Aurivillius-phase SrBi2Ta2O9 (Cmc21), W replacing Sr
functional: DD-RSH-CAM
remark: spin-orbit coupling matters here, and is left out; less sure for a partly filled d or f shell
transition level above valence band (+1/0): 4.26 eV
transition level below conduction band (+1/0): 0.17 eV